formula & space group & system & theory & remark & result \\
\hline
ordered Ge$_{0.5}$Sn$_{0.25}$Si$_{0.25}$O$_{2}$ & Pmmm, #47 & - & DFT-PBEsol & - & bulk modulus 239 GPa \\
C10H10F6IN2P & C2/m & -0.5% biaxial strain in the (100) plane & HSE06+D3(BJ) & doubtful & average electron effective mass 2.27 m0 \\